W2TiMoSe8 (Cm) by r²SCAN+D3(BJ)-ATM -> electronic density of states near the Fermi level (within about 0.4 eV) 0.288 states/eV per atom
ZnSnBi₂ (I-42d, no. 122) by N12 -> electronic density of states near the Fermi level (within about 0.4 eV) 0.158 states/eV per atom
LaCo4B (P6/mmm) by HSE06 hybrid DFT (remark: doubtful: the cells may be in different spin or electronic states, so their differences needn't come from the stated change) -> electronic density of states near the Fermi level (within about 0.4 eV) 0.519 states/eV per atom, spin polarisation near the Fermi level -36.43 %, max. atomic spin moment m_s 2.124 μ_B
ScCuGe (P-62m, no. 189) by LAK -> electronic density of states near the Fermi level (within about 0.4 eV) 0.183 states/eV per atom
Fe3Ni20B6 (Fm-3m) by r2SCAN meta-GGA -> electronic density of states near the Fermi level (within about 0.4 eV) 0.667 states/eV per atom, spin polarisation near the Fermi level -33.58 %, max. atomic spin moment m_s 3.382 μ_B
GaAl₂N₂P (P3m1, no. 156) by r²SCAN-L -> electronic density of states near the Fermi level (within about 0.4 eV) 0.068 states/eV per atom
Ta₂PdS₆ (C2/m, no. 12), Ru-for-Ta substitution (Ru_Ta), substitution level 1/6 by vdW-DF2 -> electronic density of states near the Fermi level (within about 0.4 eV) 0.239 states/eV per atom
NbPd₂ (Immm, no. 71), Zn-for-Pd substitution (Zn_Pd), substitution level 1/18 by DFT (PBEsol) -> electronic density of states near the Fermi level (within about 0.4 eV) 0.606 states/eV per atom
Ca₄MgIn₃ (R-3m, no. 166), Sn-for-Mg substitution (Sn_Mg), substitution level 1/4 by r2SCAN meta-GGA -> electronic density of states near the Fermi level (within about 0.4 eV) 0.450 states/eV per atom
Li4Ba3Bi4 (C2/m), neutral Ba interstitial, 33-atom cell by HISS -> electronic density of states near the Fermi level (within about 0.4 eV) 0.069 states/eV per atom
LaIr6Sn4 (P-6m2), neutral Sn vacancy (9-fold site), 33-atom cell by DFT (PBEsol) -> electronic density of states near the Fermi level (within about 0.4 eV) 0.654 states/eV per atom
LaZrGe (I4/mmm, no. 139) by r2SCAN meta-GGA -> electronic density of states near the Fermi level (within about 0.4 eV) 1.185 states/eV per atom
CaScSn₆ (P4/mmm, no. 123), Hf-for-Ca substitution (Hf_Ca), substitution level 1/4 by rMS-RPBEl -> electronic density of states near the Fermi level (within about 0.4 eV) 0.492 states/eV per atom
ScAgGe (P-6m2) by HSE12s -> electronic density of states near the Fermi level (within about 0.4 eV) 0.225 states/eV per atom
Y₃Ga (Cmmm, no. 65) by HSE06 hybrid DFT -> electronic density of states near the Fermi level (within about 0.4 eV) 0.866 states/eV per atom, Hill-averaged shear modulus G_H 30.30 GPa, modulus of elasticity (Hill average) 75.61 GPa, Poisson's ratio (Voigt–Reuss–Hill average) 0.248, speed of sound (longitudinal, polycrystalline) 4.297 km s⁻¹, polycrystalline shear wave velocity 2.488 km s⁻¹
TiRh₂Ni (P4/mmm, no. 123) by DFT-LDA -> electronic density of states near the Fermi level (within about 0.4 eV) 0.922 states/eV per atom
Ti2InN (P63/mmc), Gd substituting for In, 1 in 8 by LDA+U -> electronic density of states near the Fermi level (within about 0.4 eV) 0.635 states/eV per atom, spin polarisation near the Fermi level 1.41 %, total magnetic moment per cell 8.102 μ_B, max. atomic spin moment m_s 7.045 μ_B
VMo₆ (R-3m, no. 166), neutral missing Mo atom (Va_Mo) (next to 5 Mo and 3 V), 28-atom simulation cell by r2SCAN meta-GGA -> electronic density of states near the Fermi level (within about 0.4 eV) 0.640 states/eV per atom
W₂TiMoTe₈ (P-6m2, no. 187) by BEEF-vdW -> electronic density of states near the Fermi level (within about 0.4 eV) 0.289 states/eV per atom
Ge₃Si₂C (P3m1, no. 156) by r2SCAN meta-GGA -> electronic density of states near the Fermi level (within about 0.4 eV) 0.110 states/eV per atom
LaAgZn₂ (Fm-3m, no. 225) by r²SCAN+SOC -> electronic density of states near the Fermi level (within about 0.4 eV) 0.437 states/eV per atom
BaNi₄O₈ (R-3m, no. 166) by DFT (PBEsol) -> electronic density of states near the Fermi level (within about 0.4 eV) 0.660 states/eV per atom, spin polarisation near the Fermi level 54.28 %, max. atomic spin moment m_s 0.719 μ_B
In₃Te₄ (R-3m, no. 166) by DFT-LDA -> electronic density of states near the Fermi level (within about 0.4 eV) 0.275 states/eV per atom
fluorite-type PtIn₂, Ta-for-In substitution (Ta_In), 12.5% Ta doping by HSE06 hybrid DFT (remark: doubtful: the k-mesh, or the interpolation on it, may be too coarse) -> electronic density of states near the Fermi level (within about 0.4 eV) 0.330 states/eV per atom
LaPdGaN (P4/nmm, no. 129), neutral missing N atom (V_N), 32-atom simulation cell by rev-vdW-DF2 -> electronic density of states near the Fermi level (within about 0.4 eV) 0.392 states/eV per atom
MnAu₅In (P4/mmm, no. 123) by DFT (PBEsol) -> electronic density of states near the Fermi level (within about 0.4 eV) 0.436 states/eV per atom, spin polarisation near the Fermi level -24.29 %, max. atomic spin moment m_s 4.113 μ_B
NiCu₃ (I4/mmm, no. 139) by HSE03 -> electronic density of states near the Fermi level (within about 0.4 eV) 0.307 states/eV per atom
Sc₆Sn₂O (P-3m1, no. 164), neutral Sn-on-Sc antisite (Sn_Sc), 27-atom simulation cell by r2SCAN meta-GGA -> electronic density of states near the Fermi level (within about 0.4 eV) 0.948 states/eV per atom
NbW₃S₄Te₄ (Pm, no. 6), Cl-for-S substitution (Cl_S) (site 2 of 4), substitution level 1/8 by HSE12s -> electronic density of states near the Fermi level (within about 0.4 eV) 0.248 states/eV per atom
Nb₂VCN₂ (Pm, no. 6), P-for-C substitution (P_C) (site 1 of 2), substitution level 1/4 by SOGGA11 -> electronic density of states near the Fermi level (within about 0.4 eV) 0.467 states/eV per atom
CuSbTe (P2₁3, no. 198), S-for-Te substitution (S_Te), substitution level 1/8 by DFT-LDA -> electronic density of states near the Fermi level (within about 0.4 eV) 0.495 states/eV per atom
Ag₁₉PdCu₁₂ (R3m, no. 160) by SG4 -> electronic density of states near the Fermi level (within about 0.4 eV) 0.282 states/eV per atom